Relaxed structures from a DFT study of C on Si's site next to Pt on Si's site in Si (Fd-3m)

They can include metastable forms and reference structures, such as a clean host or a free molecule. Learned potentials proposed many of the starting structures, and made any amorphous part.

A periodic cell (CPtSi254), relaxed in HSE06:
256
Lattice="-10.8781 10.8781 10.8781 10.8781 -10.8781 10.8781 10.8781 10.8781 -10.8781" pbc="T T T"
Si 9.52 6.795 -6.796
Si 14.953 6.794 -6.796
Si 6.801 9.516 -6.796
Si 12.241 9.513 -6.799
Si 9.52 12.23 -6.802
Si 6.815 14.935 -6.782
Si 10.881 5.439 -5.43
Si 8.165 8.157 -5.432
Si 10.878 10.874 -5.444
Si 8.169 13.579 -5.428
Si 6.801 6.795 -4.077
Si 12.243 6.804 -4.065
Si 9.53 9.518 -4.068
Si 6.795 12.23 -4.077
Si 14.952 4.118 -4.042
Si 10.883 2.731 -2.714
Si 16.317 2.749 -2.693
Si 8.167 5.439 -2.716
Si 13.611 5.501 -2.656
Si 5.438 8.155 -2.72
Si 10.9 8.167 -2.697
Si 8.153 10.874 -2.719
Si 5.44 13.606 -2.727
Si 14.957 1.366 -1.358
Si 6.802 4.066 -1.378
Si 12.246 4.098 -1.351
Si 4.076 6.785 -1.372
Si 9.532 6.804 -1.354
Si 6.798 9.513 -1.357
Si 4.077 12.243 -1.364
Si 9.504 12.245 -1.367
Si 6.795 14.956 -1.352
Si 5.443 0.007 0
Si 10.876 0.004 -0.002
Si 2.717 2.722 -0.004
Si 8.181 2.74 -0.001
Si 13.6 2.728 0.003
Si 5.441 5.43 -0.011
Si 10.941 5.501 0.013
Si 2.719 8.154 -0.007
Si 8.164 8.159 0.003
Si 5.438 10.88 -0.001
Si 2.715 13.6 -0.002
Si 8.153 13.598 0.005
Si 5.435 16.319 0.003
Si 2.712 19.032 0
Si 4.079 -1.359 1.358
Si 9.519 -1.356 1.362
Si 14.957 -1.358 1.36
Si 1.355 1.365 1.358
Si 6.813 1.373 1.357
Si 12.239 1.366 1.36
Si 17.675 1.361 1.358
Si 4.081 4.078 1.356
Si 9.556 4.118 1.355
Si 14.961 4.089 1.364
Si 1.358 6.801 1.358
Si 6.801 6.794 1.356
Si 12.332 6.906 1.353
Si 4.077 9.519 1.36
Si 9.528 9.522 1.356
Si 1.353 12.237 1.36
Si 6.798 12.235 1.365
Si 4.075 14.956 1.362
Si 1.346 17.663 1.357
Si 5.439 -2.72 2.722
Si 10.877 -2.719 2.724
Si 16.318 -2.721 2.721
Si 2.717 0.002 2.719
Si 8.168 0.012 2.722
Si 13.59 0 2.724
Si 19.035 -0.002 2.716
Si -0.009 2.728 2.721
Si 5.443 2.72 2.719
Si 10.904 2.749 2.72
Si 16.32 2.723 2.722
Si 2.722 5.441 2.716
Si 8.164 5.441 2.72
Si 13.666 5.512 2.711
Si -0.003 8.156 2.722
Si 5.44 8.158 2.72
Si 10.891 8.161 2.717
Si 2.719 10.885 2.724
Si 8.164 10.875 2.72
Si -0.03 13.572 2.72
Si 5.438 13.599 2.724
Si -2.721 16.311 2.72
Si 2.707 16.308 2.722
Si -0.001 19.033 2.719
Si -2.733 5.452 2.756
Si 9.52 -4.082 4.084
Si 14.953 -4.081 4.084
Si 6.803 -1.355 4.082
Si 12.225 -1.357 4.094
Si 4.084 1.357 4.079
Si 9.532 1.378 4.083
Si 14.956 1.361 4.078
Si 1.367 4.077 4.076
Si 6.803 4.078 4.082
Si 12.278 4.126 4.072
Si -1.337 6.782 4.096
Si 4.081 6.796 4.082
Si 9.524 6.804 4.074
Si 1.358 9.52 4.078
Si 6.801 9.523 4.084
Si -1.406 12.197 4.072
Si 4.076 12.251 4.094
Si 1.341 14.944 4.083
Si 5.439 -5.438 5.445
Si 2.722 -2.72 5.445
Si 8.157 -2.72 5.445
Si 13.586 -2.722 5.449
Si 5.439 -0.003 5.445
Si 16.313 -0.002 5.438
Si 2.724 2.72 5.434
Si 8.159 2.717 5.448
Si 13.6 2.731 5.434
Si 0.018 5.429 5.45
Si 5.441 5.433 5.446
Si 10.887 5.446 5.432
Si -5.403 5.451 5.427
Si -2.733 8.123 5.427
Si 2.721 8.163 5.438
Si 8.164 8.158 5.438
Si -0.011 10.875 5.434
Si 5.441 10.89 5.449
Si -2.727 13.589 5.432
Si -5.439 16.311 5.438
Si 10.858 0.002 5.462
Si 2.718 13.618 5.462
Si 9.516 -6.797 6.805
Si 6.793 -4.074 6.805
Si 12.219 -4.083 6.813
Si 4.075 -1.356 6.809
Si 9.48 -1.355 6.836
Si 14.954 -1.362 6.8
Si 1.352 1.367 6.785
Si 6.793 1.355 6.813
Si 12.233 1.367 6.799
Si -1.357 4.076 6.802
Si 4.08 4.068 6.811
Si 9.524 4.082 6.797
Si 14.961 4.095 6.784
Si -4.063 6.782 6.822
Si 1.367 6.803 6.801
Si 6.803 6.796 6.801
Si 12.278 6.806 6.753
Si -1.376 9.515 6.783
Si 4.081 9.522 6.8
Si 9.556 9.523 6.761
Si -4.087 12.198 6.753
Si 1.352 12.242 6.799
Si 6.802 12.256 6.813
Si -1.362 14.951 6.797
Si 13.596 -5.461 8.139
Si 2.702 0.017 8.147
Si 13.6 5.445 8.148
Si 10.904 8.159 8.129
Si -2.725 10.875 8.148
Si 8.181 10.88 8.139
Si -5.439 13.572 8.13
Si 8.151 -5.432 8.168
Si 5.436 -2.717 8.171
Si 10.848 -2.719 8.185
Si 8.097 -0.013 8.222
Si 13.593 0.002 8.157
Si -0.001 2.721 8.158
Si 5.43 2.698 8.181
Si 10.867 2.715 8.164
Si -2.709 5.429 8.178
Si 2.724 5.444 8.159
Si 8.159 5.43 8.162
Si -5.437 8.156 8.156
Si -0.009 8.158 8.151
Si 5.443 8.159 8.158
Si 2.717 10.883 8.157
Si 9.518 -9.511 9.514
Si 12.23 -6.798 9.514
Si 12.231 -1.359 9.52
Si 1.383 -1.336 9.542
Si 4.055 1.337 9.542
Si 9.5 1.352 9.527
Si 1.352 4.094 9.511
Si 6.793 4.065 9.524
Si 12.233 4.08 9.511
Si -6.801 6.801 9.518
Si -1.358 6.803 9.526
Si 4.084 6.8 9.522
Si 9.532 6.796 9.5
Si -4.082 9.52 9.518
Si 1.355 9.521 9.514
Si 6.813 9.521 9.506
Si -6.799 12.237 9.513
Si -1.36 12.242 9.511
Si 6.791 -6.752 9.559
Si 9.472 -4.072 9.559
Si 4.072 -3.972 9.613
Si 6.691 -1.353 9.613
Si 10.876 -10.876 10.874
Si 8.153 -8.148 10.882
Si 5.429 -5.366 10.946
Si 10.867 -5.433 10.882
Si 8.086 -2.71 10.947
Si -0.012 0.017 10.862
Si 10.87 -0.003 10.882
Si 2.702 2.732 10.862
Si 8.097 2.656 10.892
Si 0 5.444 10.883
Si 5.439 5.434 10.881
Si 10.858 5.417 10.877
Si -2.722 8.163 10.881
Si 2.717 8.159 10.877
Si 8.168 8.156 10.867
Si 5.443 10.878 10.871
Si 2.867 -2.451 11.026
Si 5.171 -0.147 11.026
C 3.921 -1.201 12.079
Si 9.502 -6.783 12.242
Si 9.509 -1.364 12.242
Si 1.383 1.336 12.214
Si 6.691 1.266 12.231
Si 9.48 4.042 12.233
Si -1.348 4.068 12.239
Si 4.075 4.07 12.234
Si -4.077 6.796 12.24
Si 1.362 6.8 12.243
Si 6.803 6.797 12.234
Si 9.519 9.516 12.235
Si 6.716 -3.997 12.425
Pt 5.164 -2.445 13.324
Si 2.867 -0.148 13.33
Si 8.086 -0.068 13.589
Si 0.022 2.697 13.59
Si 5.436 2.707 13.596
Si -2.713 5.433 13.6
Si 2.722 5.434 13.598
Si 4.267 -3.998 14.876
Si 6.716 -1.547 14.876
Si 1.454 -1.353 14.85
Si 4.072 1.266 14.851
Si -1.346 1.355 14.953
Si -4.077 4.078 14.962
Si 1.365 4.065 14.953
Si 6.793 4.073 14.952
Si 2.788 -2.71 16.245
Si 5.429 -0.068 16.245
Si 0.063 -0.013 16.256
Si -2.711 2.717 16.318
Si 2.732 2.656 16.256
Si 0.002 5.43 16.318
Si 4.074 4.042 17.639
Si 4.083 -1.364 17.668
Si 1.368 1.352 17.659
Si 2.722 -0.003 19.029
Si 0.005 2.715 19.026
Si 1.361 -1.359 20.391

A periodic cell (CPtSi254, charge -1, net moment 1 μB), relaxed in HSE06:
256
Lattice="-10.8781 10.8781 10.8781 10.8781 -10.8781 10.8781 10.8781 10.8781 -10.8781" pbc="T T T"
Si 9.605 9.525 -9.424
Si 8.163 10.879 -8.159
Si 11.017 8.325 -7.895
Si 9.54 6.829 -6.784
Si 6.805 9.516 -6.796
Si 9.605 12.144 -6.806
C 12.049 9.355 -6.636
Si 13.333 8.337 -5.617
Si 11.017 10.614 -5.606
Si 8.216 13.535 -5.456
Si 10.863 5.44 -5.425
Si 8.146 8.143 -5.424
Si 5.442 10.878 -5.441
Si 14.95 4.099 -4.089
Si 6.784 6.792 -4.072
Si 12.23 6.837 -4.118
Si 4.078 9.522 -4.079
Si 9.54 9.503 -4.109
Si 6.81 12.234 -4.084
Si 4.08 14.978 -4.054
Si 5.439 2.72 -2.72
Si 16.311 2.732 -2.729
Si 2.715 5.426 -2.706
Si 8.155 5.437 -2.718
Si 13.585 5.467 -2.747
Si 10.863 8.144 -2.72
Si 5.432 8.158 -2.715
Si 2.719 10.882 -2.715
Si 8.176 10.868 -2.742
Si 5.447 13.599 -2.721
Si 2.724 16.354 -2.679
Si 4.082 1.373 -1.352
Si 14.959 1.363 -1.365
Si 6.801 4.079 -1.36
Si 12.24 4.094 -1.374
Si 4.075 6.798 -1.357
Si 9.514 6.795 -1.352
Si 1.359 9.519 -1.356
Si 6.808 9.518 -1.37
Si 12.234 9.517 -1.378
Si 4.081 12.244 -1.359
Si 1.362 4.056 -1.337
Si 1.355 15.002 -1.317
Si 5.429 0.025 0.03
Si 16.319 0.001 -0.001
Si 2.706 2.68 0.04
Si 8.182 2.729 -0.009
Si 13.598 2.728 -0.008
Si 19.033 2.721 -0.001
Si 5.439 5.44 -0.001
Si 10.883 5.443 0.002
Si 2.716 8.155 0.006
Si 8.156 8.158 0.004
Si 5.444 10.879 -0.005
Si 2.72 13.608 0.005
Si 0.03 0.027 0.056
Si 0.016 16.391 0.067
Si 6.829 1.376 1.343
Si 4.083 4.072 1.347
Si 9.521 -1.362 1.36
Si 12.241 1.364 1.356
Si 17.677 1.358 1.361
Si -1.35 4.056 1.365
Si 9.529 4.084 1.362
Si 14.959 4.085 1.356
Si 1.356 6.79 1.362
Si 6.798 6.798 1.363
Si 12.243 6.806 1.358
Si 4.082 9.518 1.359
Si 9.519 9.522 1.358
Si 1.358 12.243 1.36
Si 6.801 12.243 1.357
Si -1.355 14.977 1.366
Si 4.074 14.971 1.365
Si 4.043 -1.175 1.51
Si 1.476 1.253 1.468
Si 1.355 17.788 1.47
Si 5.411 -2.673 2.718
Si 16.32 -2.718 2.72
Si 8.162 0.001 2.719
Si 13.6 0.001 2.719
Si 0.029 2.665 2.692
Si 5.429 2.69 2.695
Si 10.883 2.72 2.724
Si 16.319 2.721 2.718
Si -2.715 5.426 2.716
Si 2.719 5.423 2.716
Si 8.152 5.429 2.721
Si 13.6 5.443 2.721
Si -0.008 8.154 2.715
Si 5.437 8.155 2.724
Si 10.876 8.158 2.721
Si 2.719 10.879 2.719
Si 8.157 10.881 2.72
Si 0.002 13.607 2.722
Si 5.437 13.607 2.717
Si -2.702 16.34 2.73
Si 2.718 16.34 2.721
Pt 2.476 -0.286 3.006
Si 4.043 1.211 3.894
Si 3.982 -3.971 4.075
Si 6.805 -1.363 4.083
Si 12.238 -1.361 4.08
Si 9.521 1.359 4.081
Si 14.958 1.366 4.085
Si -4.048 4.046 4.085
Si 1.358 4.044 4.06
Si 6.785 4.057 4.073
Si 12.241 4.084 4.085
Si -1.36 6.788 4.08
Si 4.076 6.789 4.077
Si 9.515 6.795 4.082
Si -4.079 9.516 4.08
Si 1.358 9.514 4.079
Si 6.799 9.518 4.082
Si -1.359 12.24 4.076
Si 4.08 12.242 4.078
Si -4.071 14.967 4.08
Si 1.355 14.976 4.081
Si 2.727 2.615 5.337
Si 5.374 -5.369 5.42
Si 10.878 -5.443 5.441
Si 8.163 -2.719 5.439
Si 13.597 -2.723 5.442
Si 5.41 0.002 5.392
Si 10.882 0.006 5.447
Si 8.155 2.716 5.441
Si -5.42 5.422 5.443
Si 0.009 5.417 5.426
Si 5.434 5.421 5.434
Si 10.88 5.443 5.449
Si -2.72 8.153 5.442
Si 2.724 8.153 5.442
Si 8.158 8.156 5.445
Si -5.441 10.874 5.443
Si -0.002 10.877 5.439
Si 5.44 10.88 5.442
Si 10.87 10.883 5.444
Si -2.722 13.594 5.44
Si 2.718 13.608 5.432
Si 13.601 2.733 5.455
Si 3.982 -1.355 6.69
Si 1.355 1.25 6.687
Si 4.067 4.015 6.74
Si 9.512 -6.797 6.803
Si 14.953 -6.802 6.8
Si 6.781 -4.068 6.788
Si 12.238 -4.086 6.806
Si 9.52 -1.36 6.802
Si 6.782 1.348 6.778
Si 12.237 1.376 6.815
Si -1.353 4.059 6.787
Si 9.516 4.082 6.805
Si -4.081 6.797 6.81
Si 1.359 6.784 6.79
Si 6.797 6.788 6.801
Si 12.238 6.807 6.814
Si -6.803 9.521 6.809
Si -1.363 9.516 6.803
Si 4.091 9.513 6.807
Si 9.519 9.518 6.81
Si -4.081 12.235 6.8
Si 1.365 12.24 6.792
Si 6.799 12.241 6.805
Si -1.364 14.95 6.803
Si 5.374 -2.701 8.088
Si 2.718 -0.002 8.135
Si 8.149 0.001 8.149
Si 0.016 2.652 8.085
Si 5.437 2.711 8.144
Si 2.723 5.398 8.122
Si 10.872 -8.161 8.169
Si 8.144 -5.432 8.151
Si 10.878 -2.722 8.162
Si 10.88 2.746 8.184
Si -2.713 5.427 8.152
Si 8.165 5.446 8.171
Si 0.002 8.149 8.155
Si -5.444 8.164 8.177
Si 5.458 8.155 8.176
Si 10.887 8.172 8.181
Si -8.159 10.882 8.175
Si -2.726 10.876 8.169
Si 2.722 10.877 8.155
Si 8.164 10.882 8.172
Si 0.005 13.596 8.155
Si 9.529 -9.524 9.542
Si 6.795 -6.797 9.516
Si 4.072 -4.069 9.499
Si 9.512 -4.084 9.517
Si 6.761 -1.363 9.479
Si -1.355 1.354 9.499
Si 4.074 1.354 9.505
Si 9.512 1.364 9.517
Si 1.355 4.036 9.474
Si -4.082 4.087 9.521
Si 6.796 4.077 9.51
Si -1.363 6.793 9.516
Si 4.08 6.774 9.498
Si 9.525 6.811 9.539
Si -4.093 9.525 9.541
Si 1.363 9.513 9.513
Si -1.349 12.236 9.514
Si -6.811 6.857 9.583
Si -9.52 9.538 9.554
Si 6.83 9.513 9.552
Si 5.433 -5.43 10.866
Si 10.872 -5.449 10.88
Si 2.718 -2.712 10.868
Si 8.135 -2.719 10.855
Si 0.002 -0.002 10.869
Si 5.437 0.003 10.869
Si 10.874 0.003 10.877
Si -2.715 2.719 10.866
Si 2.72 2.715 10.868
Si 8.163 2.731 10.879
Si 0.002 5.414 10.852
Si 5.447 5.44 10.877
Si -5.441 5.453 10.887
Si 2.723 8.143 10.865
Si -2.723 8.157 10.882
Si 8.216 8.175 10.941
Si 0.005 10.874 10.877
Si -8.151 8.26 10.983
Si 6.799 -4.085 12.235
Si 4.08 -1.359 12.234
Si 9.505 -1.363 12.226
Si 1.358 1.359 12.233
Si 6.801 1.363 12.233
Si -1.366 4.081 12.234
Si 4.081 4.078 12.232
Si -4.096 6.819 12.25
Si 1.359 6.783 12.222
Si 6.809 6.804 12.242
Si 4.08 9.513 12.232
Si 5.44 -2.722 13.596
Si 2.719 0.001 13.597
Si 8.157 0 13.595
Si -0.005 2.72 13.595
Si 5.444 2.724 13.597
Si -2.729 5.448 13.596
Si 2.719 5.435 13.594
Si 0.004 8.15 13.591
Si 4.091 -4.087 14.963
Si 1.358 -1.359 14.962
Si -1.373 1.372 14.961
Si 4.082 1.361 14.958
Si -4.117 4.119 14.961
Si 1.359 4.076 14.957
Si -1.358 6.796 14.958
Si 4.078 6.799 14.954
Si 2.724 -2.722 16.323
Si -2.743 2.743 16.316
Si 2.716 2.714 16.321
Si 5.432 5.435 16.318
Si 1.356 1.358 17.686

A periodic cell (CPtSi254), relaxed in DD-r2SCAN (8.5% exact exchange):
256
Lattice="-10.8755 10.8755 10.8755 10.8755 -10.8755 10.8755 10.8755 10.8755 -10.8755" pbc="T T T"
Si 9.517 6.793 -6.795
Si 14.949 6.793 -6.795
Si 6.799 9.514 -6.794
Si 12.237 9.511 -6.798
Si 9.517 12.228 -6.8
Si 6.812 14.933 -6.781
Si 10.877 5.438 -5.429
Si 8.162 8.155 -5.431
Si 10.875 10.871 -5.442
Si 8.165 13.577 -5.428
Si 6.799 6.793 -4.076
Si 12.239 6.803 -4.064
Si 9.527 9.515 -4.067
Si 6.793 12.228 -4.076
Si 14.949 4.116 -4.041
Si 10.88 2.73 -2.714
Si 16.312 2.747 -2.694
Si 8.165 5.438 -2.716
Si 13.606 5.499 -2.657
Si 5.436 8.153 -2.72
Si 10.897 8.165 -2.697
Si 8.151 10.871 -2.719
Si 5.438 13.602 -2.726
Si 14.953 1.366 -1.358
Si 6.8 4.066 -1.377
Si 12.242 4.097 -1.351
Si 4.075 6.784 -1.372
Si 9.529 6.803 -1.354
Si 6.796 9.511 -1.357
Si 4.075 12.239 -1.363
Si 9.501 12.242 -1.366
Si 6.793 14.952 -1.352
Si 5.441 0.007 0
Si 10.873 0.004 -0.002
Si 2.716 2.721 -0.004
Si 8.178 2.739 -0.001
Si 13.597 2.727 0.003
Si 5.439 5.429 -0.011
Si 10.937 5.499 0.013
Si 2.718 8.152 -0.007
Si 8.161 8.157 0.003
Si 5.437 10.877 -0.001
Si 2.714 13.596 -0.002
Si 8.151 13.594 0.004
Si 5.433 16.315 0.002
Si 2.711 19.028 0
Si 4.077 -1.359 1.358
Si 9.516 -1.356 1.362
Si 14.953 -1.358 1.359
Si 1.355 1.364 1.357
Si 6.81 1.372 1.357
Si 12.236 1.366 1.359
Si 17.67 1.361 1.358
Si 4.08 4.077 1.356
Si 9.552 4.116 1.355
Si 14.957 4.088 1.364
Si 1.358 6.799 1.358
Si 6.799 6.793 1.356
Si 12.327 6.903 1.353
Si 4.076 9.517 1.359
Si 9.525 9.52 1.356
Si 1.353 12.234 1.359
Si 6.796 12.232 1.364
Si 4.074 14.953 1.362
Si 1.346 17.659 1.357
Si 5.438 -2.719 2.721
Si 10.874 -2.718 2.723
Si 16.313 -2.72 2.72
Si 2.717 0.002 2.719
Si 8.165 0.011 2.721
Si 13.587 0 2.723
Si 19.03 -0.002 2.715
Si -0.008 2.727 2.72
Si 5.441 2.72 2.718
Si 10.9 2.747 2.719
Si 16.315 2.722 2.722
Si 2.72 5.44 2.715
Si 8.162 5.439 2.719
Si 13.659 5.508 2.71
Si -0.004 8.154 2.722
Si 5.439 8.156 2.72
Si 10.887 8.159 2.717
Si 2.718 10.883 2.723
Si 8.161 10.873 2.719
Si -0.029 13.57 2.719
Si 5.436 13.595 2.723
Si -2.721 16.307 2.719
Si 2.707 16.304 2.721
Si -0.002 19.029 2.718
Si -2.733 5.451 2.752
Si 9.517 -4.081 4.083
Si 14.949 -4.08 4.083
Si 6.801 -1.355 4.081
Si 12.221 -1.357 4.092
Si 4.082 1.357 4.078
Si 9.528 1.377 4.082
Si 14.952 1.361 4.076
Si 1.366 4.077 4.075
Si 6.801 4.077 4.081
Si 12.273 4.123 4.072
Si -1.339 6.781 4.094
Si 4.08 6.794 4.081
Si 9.522 6.803 4.073
Si 1.358 9.518 4.077
Si 6.799 9.52 4.083
Si -1.404 12.196 4.072
Si 4.075 12.248 4.092
Si 1.341 14.941 4.082
Si 5.437 -5.436 5.444
Si 2.721 -2.719 5.443
Si 8.155 -2.719 5.444
Si 13.582 -2.721 5.447
Si 5.437 -0.003 5.443
Si 16.308 -0.002 5.436
Si 2.722 2.719 5.433
Si 8.156 2.716 5.447
Si 13.597 2.729 5.433
Si 0.017 5.428 5.447
Si 5.439 5.431 5.444
Si 10.883 5.444 5.431
Si -5.406 5.451 5.425
Si -2.733 8.124 5.425
Si 2.72 8.161 5.436
Si 8.162 8.156 5.437
Si -0.011 10.872 5.433
Si 5.439 10.887 5.447
Si -2.726 13.586 5.431
Si -5.438 16.307 5.437
Si 10.855 0.002 5.46
Si 2.717 13.614 5.46
Si 9.513 -6.795 6.803
Si 6.791 -4.073 6.804
Si 12.217 -4.082 6.81
Si 4.074 -1.355 6.807
Si 9.478 -1.355 6.834
Si 14.95 -1.361 6.799
Si 1.352 1.367 6.783
Si 6.791 1.355 6.811
Si 12.23 1.366 6.797
Si -1.357 4.076 6.8
Si 4.078 4.067 6.809
Si 9.521 4.08 6.795
Si 14.957 4.093 6.783
Si -4.063 6.781 6.819
Si 1.366 6.801 6.799
Si 6.801 6.795 6.799
Si 12.273 6.804 6.753
Si -1.375 9.512 6.783
Si 4.08 9.52 6.798
Si 9.552 9.521 6.76
Si -4.085 12.196 6.753
Si 1.352 12.239 6.797
Si 6.8 12.253 6.81
Si -1.362 14.948 6.795
Si 13.592 -5.459 8.137
Si 2.702 0.017 8.146
Si 13.597 5.443 8.146
Si -0.008 8.156 8.149
Si 10.9 8.157 8.129
Si -2.725 10.872 8.146
Si 8.178 10.877 8.137
Si -5.439 13.57 8.129
Si 8.149 -5.431 8.165
Si 5.435 -2.716 8.169
Si 10.847 -2.719 8.182
Si 8.095 -0.013 8.219
Si 13.59 0.002 8.155
Si -0.002 2.72 8.156
Si 5.429 2.697 8.179
Si 10.864 2.714 8.162
Si -2.71 5.428 8.174
Si 2.722 5.443 8.157
Si 8.156 5.429 8.16
Si -5.436 8.154 8.154
Si 5.441 8.157 8.156
Si 2.716 10.88 8.155
Si 9.515 -9.509 9.512
Si 12.227 -6.797 9.512
Si 12.228 -1.359 9.518
Si 1.382 -1.336 9.54
Si 4.054 1.336 9.54
Si 9.497 1.351 9.524
Si 1.352 4.092 9.509
Si 6.791 4.064 9.521
Si 12.23 4.079 9.509
Si -6.799 6.799 9.515
Si -1.358 6.801 9.523
Si 4.082 6.798 9.519
Si 9.528 6.794 9.499
Si -4.081 9.518 9.515
Si 1.355 9.518 9.512
Si 6.81 9.519 9.503
Si -6.798 12.234 9.51
Si -1.36 12.239 9.509
Si 6.79 -6.753 9.555
Si 9.471 -4.072 9.555
Si 4.071 -3.973 9.609
Si 6.691 -1.353 9.609
Si 10.873 -10.873 10.872
Si 8.151 -8.146 10.879
Si 5.428 -5.368 10.941
Si 10.864 -5.432 10.879
Si 8.086 -2.71 10.941
Si -0.012 0.017 10.859
Si 10.867 -0.003 10.879
Si 2.702 2.73 10.859
Si 8.095 2.657 10.888
Si -0.001 5.443 10.88
Si 5.437 5.433 10.878
Si 10.855 5.416 10.874
Si -2.721 8.161 10.878
Si 2.717 8.157 10.874
Si 8.165 8.154 10.864
Si 5.441 10.876 10.869
Si 2.865 -2.454 11.023
Si 5.172 -0.147 11.023
C 3.921 -1.203 12.079
Si 9.501 -6.782 12.239
Si 9.506 -1.363 12.239
Si 1.382 1.336 12.212
Si 6.691 1.267 12.229
Si 9.478 4.042 12.231
Si -1.349 4.067 12.236
Si 4.074 4.069 12.231
Si -4.076 6.794 12.237
Si 1.361 6.798 12.24
Si 6.801 6.795 12.231
Si 9.517 9.514 12.232
Si 6.715 -3.997 12.417
Pt 5.17 -2.452 13.328
Si 2.865 -0.147 13.329
Si 8.086 -0.065 13.586
Si 0.021 2.697 13.586
Si 5.435 2.707 13.592
Si -2.713 5.431 13.596
Si 2.721 5.433 13.594
Si 1.451 -1.353 14.849
Si 4.071 1.267 14.849
Si 4.259 -3.997 14.873
Si 6.715 -1.541 14.873
Si -1.346 1.355 14.949
Si 1.364 4.064 14.949
Si 6.791 4.072 14.949
Si -4.077 4.077 14.958
Si 2.784 -2.71 16.243
Si 5.428 -0.065 16.243
Si 0.061 -0.013 16.253
Si -2.711 2.716 16.313
Si 2.731 2.657 16.253
Si 0.002 5.429 16.313
Si 4.073 4.042 17.635
Si 4.082 -1.363 17.663
Si 1.367 1.351 17.655
Si 2.721 -0.003 19.024
Si 0.004 2.714 19.021
Si 1.36 -1.359 20.386
